Computed values

Compound & Case & Method & Remark & Surface stress along the cell's 7.86 Å edge (positive if tensile) [N/m] & Surface stress perpendicular to the cell's 7.86 Å edge (positive if tensile) [N/m] & Magnitude of the shear surface stress along the cell's 7.86 Å edge [N/m] \\
\hline
free-standing (01-11) La2O3 slab (hexagonal, P-3m1) comprising 6 cation layers & 2×1, each face 1 × (O → 2 Cl) per 55 Å² cell, cell for indices 3.9 × 3.9 × 6.1 Å & r2SCAN+rVV10 & not checked against measurements & 1.25 & 0.07 & 0.20 \\